Simulation summary

Within AM05, C₃GaNSn₃ (space group Pm) (remark: doubtful) is found to have a direction-averaged optical dielectric constant of 9.973 and a polarization-averaged long-wavelength refractive index of 3.158.
SrBi2O6 (space group P-31m) was studied in hybrid DFT (HSE06), where its calculated direct band gap equals 2.913 eV.
Measurements on unstrained ZnS (2H, P63mc) find a band gap of 3.91 eV (2 K, gap at Gamma). Within hybrid DFT (HSE06), wurtzite zinc sulfide (space group P6₃mc) (uniaxially strained by +2.25% along [11̄00]) is found to have a calculated direct band gap of 3.215 eV.
BGaInSb₃ (space group Imm2) was studied in DFT (r2SCAN), where its mass per unit volume equals 5.765 g/cm3, its average nearest-neighbor distance ⟨d_NN⟩ equals 2.543 Å, its a-axis lattice constant equals 4.177 Å, its b lattice parameter equals 4.186 Å, its unit-cell parameter c equals 18.47 Å and its average distance from the Sb site to its first coordination shell equals 2.569 Å.
Within DFT (r2SCAN), InAlN2 (space group P3m1) (+1.6% uniaxial strain along [1-100], other dimensions held) is found to have an energy difference ΔE with respect to the unstrained lattice of 2.764 meV/atom and a σ (uniaxial, tension positive) of 4.337 GPa.
ordered CaHf₀.₅Zr₀.₅SbP (space group P2/m) was studied in PET-MAD-S 1.6 (machine-learned potential), where its B_0 equals 68 GPa.
GaAl5NAs5 (space group P3m1) was studied in hybrid DFT (HSE06) (remark: without LO-TO splitting), where its maximum zone-center phonon frequency (no LO-TO splitting) equals 737 cm^-1.
MgCdTe2 (space group I-42d) was studied in hybrid DFT (HSE06), where its calculated bandgap energy equals 2.4 eV.
Within hybrid DFT (HSE06), ordered In₂S₀.₅Se₀.₅ (space group C2/m) ((001)-plane biaxial strain: -1%) is found to have a wavenumber of the lowest-lying optical phonon at the Brillouin zone centre (negative if imaginary) of 37.57 cm^-1.
Within DFT-LDA, CaMg5N2Bi2 (space group I4/mmm) is found to have an electron band mass of 0.08 m_0.
Ba₄PbSe₄Te (space group I4/m) (at the lattice parameters of Sr₄PbTeSe₄) was studied in hybrid DFT (HSE06), where its calculated bandgap energy equals 1.9 eV.
Within WC, CoPt2Cu (space group P4/mmm) is found to have a mean density of states in a window of roughly ±0.2 eV centred on E_F of 0.742 states/eV per atom, a Fermi velocity averaged over the Fermi surface of 4.285 10⁵ m/s, a DOS spin polarization near E_F of -45.73 % and a max. atomic spin moment m_s of 1.989 μB.